Computed values

formula, symmetry, method, remark, result
BaPtSnSi₂, #107, SevenNet-0 (machine-learned potential), -, shear modulus (Hill average) 17.56 GPa; Young's modulus (Hill average) 48.12 GPa; elastic constant C11 106.2 GPa; elastic constant C12 59.84 GPa; elastic constant C13 52.48 GPa; elastic constant C33 57.57 GPa
Sc₄PAsBiSb, #10, WC, doubtful: it includes the strain energy of another functional's geometry, formation energy -1.16 eV/atom